DFT results

When the (0001) face of SnO2 (space group #152) (d_slab = 10.4 Å) is calculated with RPBE (remark: doubtful: it includes the strain energy of another functional's geometry), the specific surface energy is 0.74 J/m^2.
When Zr2VN3 (space group #164) is calculated with PET-OMat-S (machine-learned potential) (remark: without LO-TO splitting), the maximum zone-center phonon frequency (no LO-TO splitting) is 516 cm⁻¹.
We ran PBEsol on neutral interstitial O (O_i) in MgZn5O6 (space group #156) (36 atoms per supercell, pure elements as reference) and found that its E_form is 1.53 eV.
We ran RPBE on the (11-20) face of Sn2GeSi (space group #160) (4.3 Å film with H-terminated surfaces) and found that its EA is 3.24 eV.
We ran PBE on the (0 1 0) face of froodite (Bi2Pd) (d_slab = 6.4 Å) (remark: doubtful: it includes the strain energy of another functional's geometry) and found that its specific surface energy is 0.58 J/m^2.
When a sheet of Sn2S3Se (space group Pm) (1 layer) is calculated with PBE+D3(BJ), the calculated band gap Eg is 1.09 eV.
When an In-on-Cd substitution (In_Cd) in CdSnSb2 (space group #160) (substitution level 1/7) is calculated with PBEsol, the unit-cell parameter a is 4.639 angstrom, the c is 22.26 angstrom, the average bond length at the dopant site (4 nearest neighbors) is 2.809 angstrom and the atomic volume change ΔΩ/Ω0 is 0.554 %.
We ran optB88-vdW on a neutral Sn vacancy (V_Sn) (site 1 of 2) in SnGeSiN4 (space group #6) (simulation box of 28 atoms) (remark: doubtful: the moment doesn't fit the electron count, so bands are partly filled on this k-mesh) and found that its total magnetization of the cell is 2.924 μ_B and its largest local spin magnetic moment μ_spin is 0.624 μ_B.
When the (001) surface of SrAg2Hg (space group Cmcm) (3.8 Å film) is calculated with PBE, the nearest-neighbor distance averaged over all atoms is 2.960 angstrom, the film thickness (nucleus to nucleus) is 2.758 angstrom and the smallest interatomic separation is 2.758 angstrom.
We ran revPBE on the (0001) surface of corundum-type Ti2O3 (space group R-3c) (4.7 Å film) (remark: doubtful: it includes the strain energy of another functional's geometry) and found that its specific surface energy is 1.01 J/m^2.
When the (1 1 0) face of Sc2Ta2GaAs (space group #22) (d_slab = 11.4 Å) is calculated with PET-OMAD-S (machine-learned potential), the specific surface energy is 1.82 J/m^2.
When neutral antisite Sc on the As sublattice (Sc_As) in B1 ScAs (32-site supercell, μ_As at the As-rich limit) is calculated with LDA (remark: doubtful: it includes the strain energy of another functional's geometry), the E_form is 7.63 eV.
We ran r2SCAN on Zr3NbTi4Si8 (space group #25) and found that its average DOS within approximately ±0.4 eV of the Fermi level is 0.518 states/eV per atom.
When the (111) surface of cubic SrF2 (space group Fm-3m) (10.0 Å film) is calculated with WC, the calculated smallest valence-to-conduction band gap at the same k-point is 6.982 eV.
When AlInO3 (space group #161) is calculated with PBEsol+D3(BJ), the volume is 10.1 Å^3/atom.
We ran PBEsol on a neutral Ta vacancy in TaWAl6 (space group P4/mmm) (32-atom cell) (remark: doubtful) and found that its average DOS within approximately ±0.4 eV of the Fermi level is 0.402 states/eV per atom.